Simulation summary

Q: What does DFT-r2SCAN give for a substitutional Sb impurity at the P site (Sb_{P}) (4-fold site) in tetragonal Mn4YBaP4 (P4/mmm, no. 123) (1 of 16 replaced)?
A: The substitution energy is 1.59 eV.

Task: estimate the WC result for a substitutional Hf impurity at the Rh site (Hf_{Rh}) in B2 InRh (1 of 16 replaced) (remark: doubtful: it includes the strain energy of another functional's geometry).
Answer: substitution energy 1.27 eV

Q: What does DFT-r2SCAN give for As substituting for N in Ti3GeN2 (P63/mmc) (1 in 16)?
A: The substitution energy is 5.18 eV.

Q: What does DFT-HSE06 give for a substitutional Ta impurity at the Y site (Ta_{Y}) (11-fold site) in hexagonal NiY6Sb2 (P-62m, no. 189) (1 of 18 replaced) (remark: doubtful)?
A: The substitution energy is 2.36 eV.

Q: What does DFT-r2SCAN give for a substitutional Ga impurity at the Zn site (Ga_{Zn}) in chalcopyrite zinc silicon diarsenide (1 of 8 replaced)?
A: The substitution energy is 1.06 eV.

Q: What does DFT-r2SCAN give for a substitutional Ni impurity at the Cr site (Ni_{Cr}) in orthorhombic chromium antimony triselenide (Pnma, no. 62) (1 of 8 replaced)?
A: The substitution energy is 1.76 eV.

Task: estimate the AM05 result for Sn substituting for Sb (site 1 of 2) in Sc8BiSb5 (I-4) (1 in 10) (remark: doubtful: it includes the strain energy of another functional's geometry).
Answer: substitution energy 0.60 eV

Task: estimate the DFT-r2SCAN result for a substitutional Ga impurity at the Cd site (Ga_{Cd}) in tetragonal Zn2SnCdTe4 (I-4, no. 82) (1 of 4 replaced) (remark: doubtful).
Answer: substitution energy 1.04 eV

Q: What does DFT-PBEsol give for a substitutional Hg impurity at the Al site (Hg_{Al}) (8-fold site) in monoclinic Al9Ag2Ca3 (C2/m, no. 12) (1 of 18 replaced)?
A: The substitution energy is -0.23 eV.

Q: What does PET-OMat-S (machine-learned potential) give for Cu substituting for Co in MgLaCoAl2 (P4/mmm) (1 in 8)?
A: The substitution energy is 0.88 eV.

Q: What does vdW-DF3-opt1 give for a substitutional Li impurity at the Nb site (Li_{Nb}) in A15 Nb3Si (Pm-3n, no. 223) (1 of 24 replaced) (remark: doubtful: it includes the strain energy of another functional's geometry)?
A: The substitution energy is 0.82 eV.

Q: What does DFT-HSE06 give for a substitutional Ga impurity at the Au site (Ga_{Au}) (next to 8 Au and 6 Mg) in monoclinic SnAu4Mg2 (C2/m, no. 12) (1 of 24 replaced) (remark: doubtful)?
A: The substitution energy is -0.35 eV.